{"compound": "C on Si's site near the interface of nitrided SiO2 on the polar faces of 4H-SiC", "system": "3.2 Å into the 4H-SiC from interface 1, the Si face, (0001), of 4H-SiC against nitrided SiO2, at a site bonded to 4 C", "method": "HISS", "remark": "one site in one model; the same calculation in HSE06 missed its lab check", "defect effective U parameter centered on charge state 0 [eV]": 2.18}